Computed values

ωB97X-D3(BJ) predicts that the saddle point for gas-phase formation of Al(SiH2F)F2 from AlF3 and SiH2 by insertion (singlet PES, step 2/2) has a Al-F distance (bond that the reaction breaks) of 2.08 Å, a Al-F Mayer bond order (bond that the reaction breaks) of 0.33, a Al-Si distance (bond that the reaction forms) of 2.33 Å, a Al-Si Mayer bond order (bond that the reaction forms) of 0.91, a Si-F distance (bond that the reaction forms) of 1.74 Å and a Si-F Mayer bond order (bond that the reaction forms) of 0.72.
ωB97X-D3(BJ) predicts that an intermediate species in the vapor-phase ligand exchange of AlF3 with AlH(CH3)2 producing AlHF2 and Al(CH3)2F (total spin 0, having both the existing and the new bonds) has a Al-F distance (bond that the reaction forms) of 1.86 Å and a Al-F Mayer bond order (bond that the reaction forms) of 0.52.
ωB97X-D3(BJ) gives an intermediate species in the vapor-phase ligand exchange of ZrF4 with AlCl3 producing ZrClF3 and AlCl2F (total spin 0, having both the existing and the new bonds) a Al-F distance (bond that the reaction forms) of 1.76 Å and a Al-F Mayer bond order (bond that the reaction forms) of 0.70.
ωB97X-D3(BJ) predicts that gaseous AlF2I (name: difluoroiodoaluminium) has a Al-F distance (center to ligand) of 1.639 Å, a Al-I distance of 2.412 Å, a F-Al-F angle of 118 degrees and a F-Al-I angle of 121 degrees.
ωB97X-D3(BJ) gives the transition state of the gas-phase ligand exchange WF6 + Al(N(CH3)2)3 → W(N(CH3)2)F5 + Al(N(CH3)2)2F (singlet PES, step 2/2) a Al-F distance (bond that the reaction forms) of 1.78 Å and a Al-F Mayer bond order (bond that the reaction forms) of 0.66.
ωB97X-D3(BJ) predicts that the product complex of the gas-phase ligand exchange ZrF4 + Al(CH3)3 → Zr(CH3)F3 + Al(CH3)2F (singlet) has a Al-F distance (bond that the reaction forms) of 1.83 Å and a Al-F Mayer bond order (bond that the reaction forms) of 0.57.